{"formula": "an interstitial O2 molecule in amorphous In-Ga-Zn oxide (In:Ga:Zn = 5:1:3)", "case": "at a site beside a void where it rests at charge 0 as a triplet O2 molecule, with O bonded to Zn at 2.47 Å, In at 2.64 Å, and O bonded to Zn at 2.40 Å", "xc": "r2SCAN meta-GGA", "remark": "a learned potential made the glass; not checked against measurements, and a related check on crystals missed; one site in one model; includes a lasting rearrangement of the glass", "transition level below conduction band (0/-1) [eV]": 0.78}
{"formula": "NH₃ adsorbed on amorphous SiO₂ functionalized with Si-CH₃ groups at 4.1 per nm²", "case": "coverage 0.69 per nm², intact", "xc": "r2SCAN+rVV10", "remark": "not checked against measurements; one small patch, and a learned potential made the glass", "adsorption energy (negative if bound) [eV]": -0.37}